ordered Al1.5Ga0.5O3 (space group Cm, #8), aluminum-site cadmium (site 3 of 3), substituted fraction x = 1/12 by r2SCAN → unit-cell edge length a 11.96 Å, unit-cell parameter b 2.982 Å, c-axis length 5.777 Å, average distance from the impurity site to the 4 nearest atoms 2.060 Å, change in average atomic volume 2.917 %